Ge2Si in C2/m by DFT-r2SCAN → net magnetic moment μ 0.00 μB/atom
Cu2La2O5 in Pbam by r2SCAN+U → net magnetic moment μ 0.00 μB/atom
MoSrSiO6 in Pc by DFT-r2SCAN → net magnetic moment μ 0.00 μB/atom
AlNiO2 in C222 by r2SCAN+U → net magnetic moment μ 0.00 μB/atom
NaZnBi6 in R3m by DFT-r2SCAN → net magnetic moment μ 0.00 μB/atom
MoO7SeN in I4cm by r2SCAN+rVV10 (remark: the magnetic order is undecided) → net magnetic moment μ 0.09 μB/atom
Bi2SiS5 in P21 by r2SCAN+rVV10 → net magnetic moment μ 0.00 μB/atom
titanium(II) telluride (TiTe) in P4/nmm by DFT-r2SCAN → net magnetic moment μ 0.00 μB/atom
Ti5AgLi12Si6O29 in P4mm by DFT-HSE06 (remark: the magnetic order is undecided) → net magnetic moment μ 0.02 μB/atom
NbTiMnN2 in P4/nmm by DFT-r2SCAN → net magnetic moment μ 0.00 μB/atom
TaOsMg2K4O6F6 in P4/nmm by r2SCAN+rVV10 → net magnetic moment μ 0.00 μB/atom
InCuBiSe4 in P3m1 by r2SCAN+rVV10 → net magnetic moment μ 0.00 μB/atom
Ag3SbS4 in I-42m by r2SCAN+rVV10 → net magnetic moment μ 0.00 μB/atom
Ho3CrO6 in R-3 by r2SCAN+U (remark: 4f moments left out; the magnetic order is undecided) → net magnetic moment μ 0.30 μB/atom
RaNaP in P-62m by DFT-r2SCAN → net magnetic moment μ 0.00 μB/atom
Co2AgO4 in C2/m by DFT-HSE06 (remark: the magnetic order is undecided) → net magnetic moment μ 0.14 μB/atom